DFT results

- OH-terminated α-cristobalite SiO2(101) with 4.9 single Si-OH groups per nm², band of the torsion of OH bonded to Ta (the lower in wavenumber of 2 such; one mode per cell) at the reacting site before the step Ta-O-H* + HfCl4 → Ta-O-HfCl3* + HCl (earlier: TaCl5 binds at O-H and loses Cl as HCl, then H2O replaces the grafted group's Cl with OH, releasing HCl (four times)), cell area 1.6 nm²: rev-vdW-DF2 (remark: not checked against measurements; less sure, as it couples to atoms that were held) infrared intensity (per cell, field normal to the surface) 89 km/mol